First-principles data

tetragonal IrFeYSi2 (I-4m2), substitutional Al on the Fe site (Al_Fe), 1 in every 5 substituted
functional: MACE-MPA-0 (machine-learned potential)
substitution energy: 0.28 eV

hexagonal Pt2B (P63/mmc), substitutional Sb on the Pt site (Sb_Pt), 1 in every 16 substituted
functional: HSE06 hybrid DFT
remark: doubtful: it includes the strain energy of another functional's geometry
substitution energy: 0.41 eV

Ca3Pt4Ga4 (I-42m), Al substituting for Ga, 1 in 12
functional: SG4
remark: doubtful: it includes the strain energy of another functional's geometry
substitution energy: -0.18 eV

tetragonal Ga4Zn3Ba (P4/mmm), substitutional Pb on the Ga site (Pb_Ga), 1 in every 16 substituted
functional: HSE06 hybrid DFT
remark: doubtful: it includes the strain energy of another functional's geometry
substitution energy: 0.25 eV

2H-SnS2 (P-3m1), V substituting for Sn, 1 in 9
functional: r2SCAN+rVV10
remark: doubtful: it includes the strain energy of another functional's geometry
substitution energy: -0.53 eV

NbSiSb (P4/nmm), Bi substituting for Sb, 1 in 8
functional: r2SCAN meta-GGA
substitution energy: 0.81 eV

triclinic TiZrHf2S8 (P1), substitutional N on the S site (N_S) (site 8 of 8), 1 in every 16 substituted
functional: r2SCAN+D3(BJ)-ATM
remark: doubtful
substitution energy: 1.85 eV

hexagonal Ga2S3, substitutional Bi on the S site (Bi_S) (site 3 of 3), 1 in every 18 substituted
functional: r2SCAN+D4
substitution energy: 2.45 eV

A15 V3Ge, substitutional Re on the Ge site (Re_Ge), 1 in every 8 substituted
functional: rev-vdW-DF2
remark: doubtful: it includes the strain energy of another functional's geometry
substitution energy: 0.01 eV

cubic Co7Ir (Fm-3m), substitutional Cu on the Co site (Cu_Co) (next to 12 Co), 1 in every 28 substituted
functional: TM
remark: doubtful: it includes the strain energy of another functional's geometry
substitution energy: 0.26 eV

hexagonal Ta4SrO11 (P6322), substitutional Nb on the Ta site (Nb_Ta) (site 2 of 2), 1 in every 8 substituted
functional: DFT (PBEsol)
substitution energy: 0.69 eV

L10 MnPt, substitutional Ni on the Mn site (Ni_Mn), 1 in every 16 substituted
functional: r2SCAN meta-GGA
substitution energy: 1.19 eV

rhombohedral graphite (C) (R-3m), Cl substitutional (Cl_C), 1 in every 50 substituted
functional: PET-OMat-S (machine-learned potential)
remark: doubtful: it includes the strain energy of another functional's geometry
substitution energy: 7.19 eV

tetragonal CrTiHf2N4 (I-4m2), substitutional Fe on the Cr site (Fe_Cr), 1 in every 4 substituted
functional: r2SCAN+rVV10
remark: doubtful: it includes the strain energy of another functional's geometry
substitution energy: 0.74 eV

rhombohedral Au3Sb2 (R-3m), substitutional As on the Sb site (As_Sb), 1 in every 14 substituted
functional: OFR2
remark: doubtful: it includes the strain energy of another functional's geometry
substitution energy: 0.39 eV

orthorhombic Rh4Y2MgP3 (C222), substitutional As on the P site (As_P) (8-fold site), 1 in every 9 substituted
functional: DFT (PBEsol)
remark: doubtful: it relaxed to a cell whose proportions differ from the given one's by over 8%
substitution energy: 0.14 eV

monoclinic AuIrTi (C2/m), substitutional Ag on the Ir site (Ag_Ir), 1 in every 12 substituted
functional: BLYP
remark: doubtful: it includes the strain energy of another functional's geometry
substitution energy: 0.82 eV

Pb4SnSe2Te3 (C2/m), I substituting for Te (site 2 of 2), 1 in 9
functional: PET-MAD-S 1.6 (machine-learned potential)
substitution energy: -0.17 eV

MoNiAs (P-62m), P substituting for As (3-fold site), 1 in 9
functional: HSE06 hybrid DFT
substitution energy: -1.00 eV

r-Al2Ti, substitutional Cr on the Al site (Cr_Al) (next to 8 Al and 4 Ti), 1 in every 16 substituted
functional: MACE-MPA-0 (machine-learned potential)
substitution energy: 0.90 eV

tetragonal MoTaN (P4/nmm), substitutional Mn on the Ta site (Mn_Ta), 1 in every 8 substituted
functional: r2SCAN meta-GGA
substitution energy: 1.50 eV

orthorhombic NiCo3Si2 (Pmn21), substitutional Pd on the Co site (Pd_Co) (site 2 of 3), 1 in every 12 substituted
functional: r2SCAN meta-GGA
substitution energy: 0.15 eV

Zr3Pt4 (R-3), Al substituting for Pt (site 1 of 3), 1 in 16
functional: PET-OMat-S (machine-learned potential)
substitution energy: 1.19 eV

rhombohedral Sr3SbO6 (R-3), substitutional Ta on the Sr site (Ta_Sr) (site 1 of 2), 1 in every 12 substituted
functional: AM05
remark: doubtful: it includes the strain energy of another functional's geometry
substitution energy: -7.17 eV

orthorhombic B4PAsSb2 (Pmm2), substitutional S on the As site (S_As), 1 in every 8 substituted
functional: HSE06 hybrid DFT
remark: doubtful: it includes the strain energy of another functional's geometry
substitution energy: 1.69 eV

orthorhombic CoHfSi (Pnma), substitutional Al on the Co site (Al_Co), 1 in every 8 substituted
functional: BEEF-vdW
substitution energy: 0.83 eV

C15 Pt2Eu, substitutional Fe on the Pt site (Fe_Pt), 1 in every 16 substituted
functional: DFT (PBEsol)
substitution energy: 1.42 eV

MgIr4Zn2Ga (P4/mmm), Pb substituting for Ga, 1 in 4
functional: DFT (PBEsol)
substitution energy: 2.28 eV

rhombohedral CoLa2CaO6 (R-3), substitutional Sr on the La site (Sr_La), 1 in every 8 substituted
functional: DFT (PBEsol)
substitution energy: 2.57 eV

tetragonal Y3Mg2Ca (P4/mmm), substitutional Cd on the Mg site (Cd_Mg), 1 in every 8 substituted
functional: r2SCAN meta-GGA
substitution energy: -0.51 eV

CdGeP2 chalcopyrite, substitutional Ta on the Ge site (Ta_Ge), 1 in every 8 substituted
functional: HSE06 hybrid DFT
substitution energy: 0.37 eV

cubic Zn4FeZr (F-43m), substitutional Ru on the Fe site (Ru_Fe), 1 in every 4 substituted
functional: r2SCAN meta-GGA
substitution energy: -2.06 eV